First-principles data

We ran r2SCAN on MnP-type PtSi(010) with 3 O/nm² at its interface with another MnP-type PtSi(010) (layers listed bottom to top, close-packed directions aligned) (remark: an idealized interface; a lower structure may exist) and found that its net Bader charge per unit area of the O is -5.2 e/nm².

When a junction of two fcc Ir(001) electrodes with 6.8 O atoms per nm² between them (layers listed bottom to top, close-packed directions aligned) is calculated with r2SCAN (remark: an idealized interface), the net Bader charge per unit area of the O is -5.6 e/nm².

When the bcc Mo(001) / 15.1 O atoms per nm² / bcc Mo(001) junction (listed from the bottom up, close-packed rows parallel) is calculated with r2SCAN (remark: an idealized interface; a lower structure may exist), the net Bader charge per unit area of the O is -18.0 e/nm².